Calculations on an O atom (of a hydroxyl; neighbours In at 2.13 Å (which has 5 O), In at 2.19 Å (6 O); H at 0.987 Å; 0.99 Å from the defect) at interstitial H (charge +1; as a hydroxyl; nearest metals In at 2.6 Å, In at 2.6 Å, In at 2.9 Å, Ga at 3.1 Å and In at 3.1 Å) in low-density a-InGaZnO$_{4}$ model with ρ = 5.24 g·cm⁻³ with HSE06 on r2SCAN geometries (remark: such values missed their lab check; a learned potential made the glass) yield a nuclear quadrupole coupling constant C_Q of ¹⁷O of 6.84 MHz and an asymmetry parameter of the nuclear quadrupole interaction of 0.53.